Calculated properties

formula, system, theory, remark, result
OH-terminated α-quartz SiO2(0001) (9.7 geminal silanols/nm²), "etch step (*O)2SiF2 + HF(g) + H2O(g) → (*O)SiF3 + *OH + H2O(g) (HF breaking the Si-O back bond, with H2O as the proton's relay), 1.44 nm² cell", r2SCAN+rVV10, -, "ΔZPE of co-adsorption of both reactants, pre-reaction 0.18 eV; change in zero-point energy from the separated reactants to the separated products 0.10 eV"
"fluorinated anatase TiO2(101), with 5.2 terminal F and 5.2 bridging F per nm²", "etch step *TiF2 + *O + HF(g) + H2O(g) → *TiF2-F + *O-H + H2O(g) (HF splitting its H-F bond over TiF2 and O, with H2O as the proton's relay), 1.16 nm² cell", r2SCAN+rVV10, -, "ΔZPE of co-adsorption of both reactants, pre-reaction 0.17 eV; change in zero-point energy from the separated reactants to the separated products 0.14 eV"
Si(110):H (1 H per top Si), "etch step (*Si)(*SiH)2SiH + HF(g) + H2O(g) → (*SiH)2SiHF + *SiH + H2O(g) (HF breaking the Si-Si back bond, with H2O as the proton's relay), 1.25 nm² cell", r2SCAN+rVV10, -, zero-point correction ΔE_ZPE to the adsorption energy of the co-adsorbed reactant pair 0.14 eV; change in zero-point energy from isolated reactants to isolated products 0.03 eV
"GaN(0001), with three Cl for every four top Ga atoms", "etch step *GaCl + *N + HF(g) + HF(g) → *GaCl-F + *N-H + HF(g) (HF splitting its H-F bond over GaCl and N, with a second HF as the proton's relay), at a site where one N atom starts bonded to Ga at 1.93, Ga at 1.94, Ga at 1.95, Ga at 1.98 Å, 1.05 nm² cell", r2SCAN+rVV10, other bonds change too; the polar slab has an unscreened field, "ΔZPE of co-adsorption of both reactants, pre-reaction 0.08 eV"